r2SCAN run on Ba2Pd4Sn3Ge (P-4m2) finished: Vzz at the Ba nucleus = -0.72 ×10²¹ V/m², EFG asymmetry (Ba) = 0.74, size of the Ba NMR quadrupolar coupling CQ = 4.13 MHz, Ba NQR frequency ν_NQR (highest line) = 2.24 MHz, Vzz at the Ge nucleus = -9.06 ×10²¹ V/m², EFG asymmetry (Ge) = 0.00
r2SCAN run on LaBi2O4I (P4/mmm) finished: n(La 5d) per atom summed over filled states = 1.1, mean energy of the filled lanthanum 5d states measured from the valence band edge = -2.90 eV, n(La 4f) per atom summed over filled states = 0.2, mean energy of the filled lanthanum 4f states measured from the valence band edge = -1.70 eV, n(Bi 6s) per atom summed over filled states = 1.7, mean energy of the filled bismuth 6s states measured from the valence band edge = -8.65 eV
r2SCAN run on TaPd7 (I4/mmm) finished: closest Pd–Pd contact distance = 2.72 Å, nearest-neighbour bond length d(Ta–Pd) = 2.72 Å
r2SCAN run on Na3Al(HPO4)(PO4)(OH) (C2/m) finished: C44 = 35.8 GPa, C55 = 42.5 GPa, C66 = 30.9 GPa, C15 = 6.6 GPa, C25 = 3.1 GPa, C35 = 1.6 GPa
r2SCAN run on CaYIn4 (Pmmm) finished: Ca 3d partial density of states at the Fermi level per eV per Ca atom = 0.43, Y 4d partial density of states at the Fermi level per eV per Y atom = 0.78, In 5s partial density of states at the Fermi level per eV per In atom = 0.059, In 5p partial density of states at the Fermi level per eV per In atom = 0.27
r²SCAN+rVV10 shifted to the HSE06 gap run on C6H6AgNO3S (P2_1/c) finished: refractive index along the b axis at 589 nm = 1.70, n (λ = 589 nm, E at 11° to c) = 1.82, refractive index at 589 nm in a direction 22° from the a axis = 2.02
r2SCAN run on Pd5Cu4Ag (P4/mmm) finished: average imaginary part of the interband relative permittivity (800–2500 nm) = 25
r2SCAN run on YCu2Ge (Cmcm) finished: average imaginary part of the interband relative permittivity (800–2500 nm) = 19
r2SCAN run on Mn2Rh (Cmcm) finished: dip position in the reflection spectrum = 510 nm, reflectivity at the dip wavelength = 55 %
r2SCAN run on Pd4Cu2Ag3 (C2/m) finished: avg. Bader vol. (Pd) = 16.1 Å^3, avg. Bader vol. (Cu) = 12.0 Å^3, avg. Bader vol. (Ag) = 15.4 Å^3
r²SCAN+rVV10 run on MnTiS4 (P2/m) finished: C11 = 138 GPa, C12 = 24.5 GPa, C13 = 12.7 GPa, C22 = 153 GPa, C23 = 12.1 GPa, C33 = 36.4 GPa
r2SCAN run on CaY2HfP4 (P2/m) finished: C46 = 18.3 GPa